First-principles data

Calculations on MoZrTi$_{2}$S$_{8}$ in P2/m with mBEEF yield a net magnetic moment of 0.2 μB per atom. Calculations on Pt$_{4}$Zr$_{2}$HfSb$_{4}$ in I$\bar{4}$2m with PET-OMAD-S (machine-learned potential) yield a formation energy of -0.9 eV per atom. Calculations on Sr3TiFe2O9 in P4/mmm (+1.6% uniaxial strain along [110]) with r2SCAN yield a mean transverse strain of -0.374 %. Calculations on Li3NbS3Se in R3m with HSE06 yield a density of 2.085 g/cm³, a mean distance to the nearest neighbour of 2.367 Å, a lattice constant a of 8.781 Å, a lattice constant c of 10.33 Å and a mean distance from the Li site to its 6 nearest neighbours of 2.727 Å. Calculations on KAlSe2 in I4/mcm with optPBE-vdW yield a bulk modulus of 26 GPa. Calculations on In2TiN3 in Cmmm with MACE-MPA-0 (machine-learned potential) yield a volume of 12 Å³ per atom. Calculations on Zn3N2 in R-3c with r2SCAN yield a density of 6.583 g/cm³, a mean distance to the nearest neighbour of 2.015 Å, a lattice constant a of 5.279 Å and a mean distance from the Zn site to its 4 nearest neighbours of 2.114 Å. In experiments on Zn3N2 (cubic D5_3 type, Ia-3), the density is 6.22 g/cm³. With PBEsol, we obtain for Zn$_{5}$Mg$_{2}$STe$_{6}$ in Cm a volume of 28 Å³ per atom. Calculations on AlB$_{2}$ in P6/mmm with vdW-DF3-opt2 yield a density of states within about 0.2 eV of the Fermi level of 0.126 states/eV per atom. Calculations on GdSc2ZnN in P4/mmm with PBEsol yield a density of states within about 0.2 eV of the Fermi level of 0.791 states/eV per atom, a spin polarisation near the Fermi level of -24.22 %, a largest spin moment on one atom of 6.869 μB, a shear modulus (Hill average) of 65.12 GPa, a Young's modulus (Hill average) of 160.5 GPa and an elastic constant C11 of 186.3 GPa. With BEEF-vdW, we obtain for Na$_{3}$Ba$_{3}$As$_{2}$Bi in P$\bar{6}$2m (at 4.5 GPa) a volume of 29 Å³ per atom. With HSE06, we obtain for PtCo3Ni in R3m (+1.5% uniaxial strain along [010], other dimensions held) (remark: doubtful: the cell isn't fully relaxed) a net magnetic moment of 1.6 μB per atom. Calculations on ZrSi5N8 in F-43m with HSEsol yield a theoretical band gap of 4.4 eV. Calculations on CrNa$_{6}$S$_{4}$ in P6$_{3}$mc (spins ferromagnetic) with SCAN+rVV10 yield a net magnetic moment of 0.4 μB per atom. With LDA, we obtain for V$_{2}$ZrSe$_{4}$Te$_{2}$ in P3m1 (spins ferromagnetic) a net magnetic moment of 0.2 μB per atom. With LDA, we obtain for Sc$_{2}$KI$_{6}$ in P$\bar{3}$1m (remark: doubtful: it includes the strain energy of another functional's geometry) a formation energy of -1.6 eV per atom.